According to SOGGA, a (100) slab of tetragonal Sc4Ga2O (space group I4/mmm, #139) (10.4 Å film) (remark: doubtful: it includes the strain energy of another functional's geometry) has a surface energy per unit area of 1.50 J/m².
According to rMS-RPBEl, neutral V_Sb (next to 3 Pt and 1 Sb) in rhombohedral IrPt3Sb8 (space group R-3, #148) (24-atom cell, from the pure elements) (remark: doubtful: it includes the strain energy of another functional's geometry) has a defect formation energy of 2.89 eV.
According to HSE06, tetragonal AgPd5InSb (space group I4mm, #107) has a computed band gap of 0.00 eV.
At the HSE06 level, cubic RhAsS (space group P2_13, #198) shows a V/N of 16.0 Å3/atom.